formula; case; functional; result
NaCl-type AlN with 25% Zn and 8.33% Mo substitution on the cation sublattice; σ = 0, single SQS configuration, Al32Zn12Mo4N48; r²SCAN+rVV10; "effective coordination number of N 5.6; mean bond length of N 2.051 Å"
Be-Ge co-doped wurtzite GaN with 4.17% Be and 4.17% Ge on the cation sites; σ = 0, single SQS configuration, Ga44Be2Ge2N48; r²SCAN+rVV10; "effective coordination number of N 4.0; mean bond length of N 1.932 Å"
zinc-blende Al0.75Sc0.25N co-doped with 8.33% Be on the cation sublattice and 8.33% O on the anion sublattice; σ = 0, single SQS configuration, Al32Sc12Be4N44O4; r²SCAN+rVV10; "effective coordination number of N 3.8; mean bond length of N 1.913 Å; effective coordination number of O 2.9; mean bond length of O 1.857 Å"
layered hexagonal (held flat) AlN with Sr on 25% of the cation sites and Ti on 25% of the cation sites; stress-free, one quasi-random Al24Sr12Ti12N48 cell; r²SCAN+rVV10; "effective coordination number of N 3.2; mean bond length of N 1.960 Å"
planar-constrained hexagonal h-AlN with 8.33% of the cations replaced by Mg and 8.33% by Zr; in-plane cell vectors of the wurtzite phase's (0001) plane scaled by -3% biaxial strain, one special quasi-random Al40Mg4Zr4N48 cell; r²SCAN+rVV10; "effective coordination number of N 3.2; mean bond length of N 1.792 Å"
NaCl-type GaN with 8.33% Ca and 4.17% Nb substitution on the cation sublattice; σ = 0, single SQS configuration, Ga42Ca4Nb2N48; r²SCAN+rVV10; "effective coordination number of N 5.6; mean bond length of N 2.118 Å"